Simulation summary

Si₃CO₈ (space group Cmmm) | DFT (PBEsol) | CBM effective mass: 0.53 m_0
Cd₅HgS₃Se₃ (space group Cm), under biaxial strain of +2% in the (001) plane | DFT (PBE) | calculated band gap: 0.4 eV